F-terminated Ge(110) with one F per top-layer Ge atom, etch step (*Ge)(*GeF)2GeF + NH3(g) → (*Ge)(*GeF)2Ge(NH2) + HF(g) (NH3 replacing F), lateral cell area of 1.36 nm² by RPBE//r2SCAN+rVV10 (remark: not checked against measurements) → E_ads of the reactant prior to reaction (more negative = stronger binding) -0.47 eV, ΔE (separated reactants → separated products) 0.34 eV, overall reaction energy at the most favorable site found, separated reactants to separated products 0.21 eV, energy of the adsorbed product state with respect to the separated reactants 0.29 eV, desorption energy (E_des) of the gas-phase product 0.05 eV
β-Si3N4(0001) with NH2 at 6.0 × 10¹⁴ cm⁻² and NH at 6.0 × 10¹⁴ cm⁻², reaction N-SiH2(NH2)* + NH3 → N-SiH(NH2)2* + H2 (co-reactant's ligand exchange; following N-H* + SiH2(NEt2)2 → N-SiH2(NEt2)* + HNEt2 and then N-SiH2(NEt2)* + NH3 → N-SiH2(NH2)* + HNEt2; the grafted Si is bonded to one NH of the surface), periodic cell with a 1.50 nm² cross section by r2SCAN+rVV10 (remark: not checked against measurements) → E(pre-reaction complex) − E(surface) − E(gas-phase reactant) -0.43 eV, reaction energy with reactants and products at infinite separation -0.53 eV, overall reaction energy at the most favourable site found (isolated reactants → isolated products) -0.61 eV, pre-desorption reaction energy E_rxn (vs. separated reactants) -0.59 eV, desorption energy E_des of the gaseous product 0.06 eV
α-cristobalite SiO2(101) at a single-silanol coverage of 4.9 groups/nm², etch step (*O)3SiF + H2O(g) → (*O)2SiF(OH) + *OH (H2O breaking the Si-O back bond; biaxially strained by -2%), periodic slab with a lateral area of 1.57 nm² by rev-vdW-DF2//r2SCAN+rVV10 (remark: not checked against measurements) → E_ads = E(surface + reactant) − E(surface) − E(reactant) -0.66 eV, energy of the product state with respect to the non-interacting reactants 0.00 eV, reaction energy from separated reactants to product at the most favorable site found -0.22 eV